| compound | space group | theory | result |
|---|---|---|---|
| C21H16ClNO | P-1 | HSE06 | theoretical band gap Eg 3.2 eV |
| Al4Ga4Zn | I4/mmm | r²SCAN | plasma frequency 10.58 eV; RMS Fermi velocity 14.0 ×10⁵ m/s; product of resistivity and mean free path 6.47 ×10⁻¹⁶ Ω m²; lowest Drude plasma frequency 10.37 eV; maximum plasma frequency 10.99 eV; electrical resistivity times electron mean free path (ρ·λ) for transport along the best axis 6.00 ×10⁻¹⁶ Ω m² |
| CdCl5LiNa2 | Cmc2_1 | r²SCAN | theoretical band gap Eg 4.4 eV |
| AgCoZn2 | P4/mmm | r²SCAN | mean atoms-in-molecules (AIM) charge on Co -0.12 e; mean atoms-in-molecules (AIM) charge on Ag -0.23 e; mean atoms-in-molecules (AIM) charge on Zn 0.18 e |
| B4EuIr4 | P4_2/n | r²SCAN | interband ε2 averaged over 800–2500 nm 23 |
| AgCa2F8Zn | P-1 | r²SCAN | B/G 2.19; speed of sound (longitudinal) 5.06 km/s; speed of sound (transverse waves) 2.69 km/s; vm 3.01 km/s; Debye temperature 381 K; κ_min 1.0 W/mK |
| AuPt4Si3Y2 | P-4m2 | r²SCAN | reflectivity at 450 nm 37 %; reflectivity at 550 nm 42 %; reflectivity at 633 nm 55 %; reflectivity at 650 nm 58 % |
| orthorhombic bixbyite manganese(III) oxide | - | r²SCAN+U | nearest-neighbour bond length d(Mn–O) 1.88 angstrom |